Computed values

a regular Si-O bond near the interface of SiO2 on the polar faces of GaN, 1.3 Å into the amorphous SiO2 from interface 1, the Ga face, (0001), of GaN against SiO2, total charge 0, reaction: among the atoms of Si-O + HCl, a step that breaks O-H and forms O-H
functional: r2SCAN+rVV10
remark: one path at one site in one model; not checked against measurements
reaction energy, ΔE: -0.20 eV

normal Hf–O bond near the HfO2/Ge interface on the (001) face, 1.8 Å into the amorphous HfO2 from interface 1, the upper (001) face of Ge against HfO2, total charge 0, reaction: among the atoms of Hf-O + H2O, a step that breaks Ge-Ge, O-Hf, O-Hf, Hf-O and O-H and forms Ge-O, Hf-O, Hf-O and O-H
functional: DFT-HSE06
remark: one path at one site in one model; an end point may not be fully relaxed; the path dips below its start; not checked against measurements
reaction energy, ΔE: -0.89 eV

O vacancy near the interface of SiO2 on both polar faces of 4H-SiC, 1.2 Å into the amorphous SiO2 from interface 2, the C face, (000-1), of 4H-SiC against SiO2, total charge 0, reaction: among the atoms of Si-Si + H2, a step that breaks H-H and forms Si-H and Si-H
functional: RPBE
remark: one path at one site in one model; not checked against measurements
reaction energy, ΔE: -1.43 eV

near-interface O vacancy in GeO2/Ge(001), 5.1 Å into the amorphous GeO2 from interface 2, total charge 0, reaction: Ge-Ge + a free H atom → Ge• + H-Ge, or a bridge of H
functional: DFT-r2SCAN
remark: one path at one site in one model; the start was held apart, and is no minimum; may include a change elsewhere in the stack; not checked against measurements
reaction energy, ΔE: -2.20 eV

normal Al–O bond near the Al2O3/Si interface on the (001) face, 1.8 Å into the amorphous Al2O3 from interface 1, the upper (001) face of Si against Al2O3, total charge 0, reaction: Al-O + H2O → Al-OH + H-O
functional: HISS
remark: one path at one site in one model; an end point may not be fully relaxed; the path dips below its start; not checked against measurements
reaction energy, ΔE: -0.57 eV

regular Si-O bond near the Si4O5N2/Si(001) interface, 1.4 Å into the amorphous Si4O5N2 from interface 1, total charge 0, reaction: among the atoms of Si-O + H2, a step that breaks H-H and forms Si-H and O-H
functional: DFT-HSE06
remark: one path at one site in one model; the products have a lower arrangement; not checked against measurements
reaction energy, ΔE: 1.55 eV